Simulation summary

| Formula | Space group | Case | Theory | Remark | Result |
|---|---|---|---|---|---|
| monoclinic La4NiO8Pd | #12 | at 4.5 GPa | DFT (PBE) | not the ground state | maximum first-shell bond length around nickel 2.187 Å; volume change -5.553 % |
| orthorhombic NiPtSi2 | #31 | -1.2% biaxial strain in the (010) plane | DFT (PBE) | - | maximum first-shell bond length around nickel 2.847 Å; lattice strain perpendicular to the (010) planes 1.164 % |
| monoclinic B4Fe3Ni | #8 | -0.5% uniaxial strain along [100] | DFT (PBE) | - | maximum first-shell bond length around nickel 2.228 Å; strain averaged over the two transverse directions 0.153 % |
| orthorhombic AlAsCd3Ni3 | #25 | at 7.5 GPa | DFT (PBEsol) | - | maximum first-shell bond length around nickel 2.917 Å; volume change -5.677 % |